SiO2 [Fddd, #70], neutral Si-site vacancy, 36 atoms/cell by PBEsol -> average outward displacement of the defect's nearest neighbors -0.083 Å, maximum displacement of a host atom from its unrelaxed position 0.604 Å
Al5CuMoW [Cmmm, #65], neutral Mo on the W site, +1.5% biaxial epitaxial strain on (110) (ordered-phase indexing), 32-atom simulation cell by PBE -> average outward displacement of the defect's nearest neighbors 0.002 Å, maximum displacement of a host atom from its unrelaxed position 0.011 Å
SnHfS3Se [P3m1, #156], neutral Se on the Sn site, 24 atoms/cell by rVV10 -> average outward displacement of the defect's nearest neighbors -0.014 Å, maximum displacement of a host atom from its unrelaxed position 0.017 Å
ordered In0.5Al0.5P0.75As0.25 [Pm, #6], neutral Al-site vacancy (next to 1 As and 3 P), 32 atoms/cell by PBEsol -> average outward displacement of the defect's nearest neighbors -0.565 Å, maximum displacement of a host atom from its unrelaxed position 2.163 Å
ordered W0.5Mo0.5S0.5Te1.5 [P3m1, #156], neutral Te-site vacancy (site 3 of 3), 24 atoms/cell by rVV10 -> average outward displacement of the defect's nearest neighbors -0.093 Å, maximum displacement of a host atom from its unrelaxed position 0.115 Å
ordered Mg0.25Zn0.75O [Amm2, #38], neutral O-site vacancy (next to 2 Mg and 2 Zn), 32 atoms/cell by PBE -> average outward displacement of the defect's nearest neighbors -0.093 Å, maximum displacement of a host atom from its unrelaxed position 0.200 Å
In6PAs5 [Cm, #8], neutral As-site vacancy (site 2 of 5), 36 atoms/cell by r2SCAN -> average outward displacement of the defect's nearest neighbors -0.289 Å, maximum displacement of a host atom from its unrelaxed position 0.682 Å
InGa2Bi3 [P3m1], neutral Bi vacancy (next to 1 Ga and 3 In), 24-atom cell by PBE -> average outward displacement of the defect's nearest neighbors -0.378 Å, maximum displacement of a host atom from its unrelaxed position 0.652 Å
TaMnAl10 [P312], neutral Al vacancy (site 2 of 5), 36-atom cell by PBEsol -> average outward displacement of the defect's nearest neighbors -0.023 Å, maximum displacement of a host atom from its unrelaxed position 0.176 Å
TiWSi2 [Pmm2, #25], neutral W-site vacancy, 32 atoms/cell by PBEsol -> average outward displacement of the defect's nearest neighbors -0.041 Å, maximum displacement of a host atom from its unrelaxed position 0.106 Å
ordered Hf0.75Ti0.25O2 [I-42m, #121], neutral Hf-site vacancy (4-fold site), 24 atoms/cell by PBEsol -> average outward displacement of the defect's nearest neighbors 0.247 Å, maximum displacement of a host atom from its unrelaxed position 0.339 Å
ordered WS1.25Se0.75 [Cm, #8], neutral W-site vacancy (site 1 of 4), 24 atoms/cell by r2SCAN+D3(BJ) -> average outward displacement of the defect's nearest neighbors 0.018 Å, maximum displacement of a host atom from its unrelaxed position 0.413 Å
ordered LiGa0.5Al0.5Te2 [I-4, #82], neutral Al-site vacancy, 32 atoms/cell by PBE -> average outward displacement of the defect's nearest neighbors -0.310 Å, maximum displacement of a host atom from its unrelaxed position 2.740 Å
ordered AlSe0.5S0.5 [R3m, #160], neutral Se on the S site, 28 atoms/cell by PBE+D3(BJ) -> average outward displacement of the defect's nearest neighbors 0.060 Å, maximum displacement of a host atom from its unrelaxed position 0.065 Å
Zr2AlC MAX phase [P63/mmc], neutral Zr vacancy, 32-atom cell by r2SCAN -> average outward displacement of the defect's nearest neighbors 0.148 Å, maximum displacement of a host atom from its unrelaxed position 0.202 Å
Al2GaSb3 [P3m1, #156], neutral Al-site vacancy (site 2 of 2), 24 atoms/cell by r2SCAN -> average outward displacement of the defect's nearest neighbors -0.191 Å, maximum displacement of a host atom from its unrelaxed position 0.233 Å
ordered Hf0.5Zr0.5C [R-3m, #166], neutral Zr-site vacancy, 28 atoms/cell by PBEsol -> average outward displacement of the defect's nearest neighbors 0.104 Å, maximum displacement of a host atom from its unrelaxed position 0.104 Å
ordered Ta0.5Nb0.5S0.5Se1.5 [P3m1, #156], neutral Se-site vacancy (site 1 of 6), 36 atoms/cell by PBE+D3(BJ) -> average outward displacement of the defect's nearest neighbors 0.222 Å, maximum displacement of a host atom from its unrelaxed position 0.653 Å
Al5GaN3As3 [P3m1, #156], neutral Al on the As site (next to 1 Al and 3 Ga), 48 atoms/cell by r2SCAN -> average outward displacement of the defect's nearest neighbors 0.043 Å, maximum displacement of a host atom from its unrelaxed position 0.200 Å
ordered W0.5Mo0.5Se1.75Te0.25 [Pm, #6], neutral Se on the W site (next to 5 Se and 1 Te), 24 atoms/cell by PBE+D3(BJ) -> average outward displacement of the defect's nearest neighbors 0.116 Å, maximum displacement of a host atom from its unrelaxed position 0.230 Å
ordered W0.75Mo0.25SeTe [Pm, #6], neutral W on the Te site (site 4 of 4), 24 atoms/cell by r2SCAN+rVV10 -> average outward displacement of the defect's nearest neighbors -0.022 Å, maximum displacement of a host atom from its unrelaxed position 0.411 Å
Mg3Cd5Se2Te6 [R3m], neutral Se vacancy (next to 4 Cd), 48-atom cell by LDA -> average outward displacement of the defect's nearest neighbors -0.041 Å, maximum displacement of a host atom from its unrelaxed position 0.807 Å
AlInMgO4 [R3m, #160], neutral Al-site vacancy, 28 atoms/cell by PBEsol -> average outward displacement of the defect's nearest neighbors 0.194 Å, maximum displacement of a host atom from its unrelaxed position 0.392 Å
Ni2PdPtSi4 [Pm, #6], neutral Ni on the Pd site, 32 atoms/cell by PBE -> average outward displacement of the defect's nearest neighbors -0.062 Å, maximum displacement of a host atom from its unrelaxed position 0.106 Å
Nb2YLaO8 [C2, #5], neutral La on the Nb site (site 2 of 2), 24 atoms/cell by PBEsol -> average outward displacement of the defect's nearest neighbors 0.394 Å, maximum displacement of a host atom from its unrelaxed position 0.548 Å
ordered In0.5Ga0.5AlO3 [R3, #146], neutral Al-site vacancy (site 1 of 2), 40 atoms/cell by PBEsol -> average outward displacement of the defect's nearest neighbors 0.185 Å, maximum displacement of a host atom from its unrelaxed position 0.384 Å
AlSb [Cmc21], neutral Sb vacancy, under +1.2% of biaxial strain in the (11-20) plane, 32-atom cell by PBE -> average outward displacement of the defect's nearest neighbors -0.119 Å, maximum displacement of a host atom from its unrelaxed position 0.760 Å
WHfN2 [P-6m2, #187], neutral N-site vacancy, 36 atoms/cell by PBE -> average outward displacement of the defect's nearest neighbors 0.000 Å, maximum displacement of a host atom from its unrelaxed position 0.046 Å
V2H [I4_1/amd, #141], neutral vanadium-site vacancy, 24 atoms/cell by PBEsol -> average outward displacement of the defect's nearest neighbors -0.142 Å, maximum displacement of a host atom from its unrelaxed position 0.252 Å
ordered Cd0.5Hg0.5Te [P3m1, #156], neutral Cd-site vacancy, 36 atoms/cell by PBEsol -> average outward displacement of the defect's nearest neighbors -0.297 Å, maximum displacement of a host atom from its unrelaxed position 0.349 Å
GeBiSbS4 [R3m, #160], neutral Ge on the Bi site, 28 atoms/cell by rVV10 -> average outward displacement of the defect's nearest neighbors -0.038 Å, maximum displacement of a host atom from its unrelaxed position 0.311 Å
ordered Mg0.8Zn0.2O [R-3m, #166], neutral Mg-site vacancy (site 1 of 2), 40 atoms/cell by PBE -> average outward displacement of the defect's nearest neighbors 0.112 Å, maximum displacement of a host atom from its unrelaxed position 0.115 Å